According to DFT (LDA), CoBi (P63/mmc, #194) has a mean density of states in a window of roughly ±0.2 eV centred on EF of 0.759 states/eV per atom, a ⟨vF⟩ of 4.482 10⁵ m/s, a G_VRH of 66.77 GPa, a Hill-averaged Young's modulus of 172.3 GPa, an elastic stiffness coefficient c11 of 204.9 GPa and an elastic stiffness coefficient c12 of 97.35 GPa.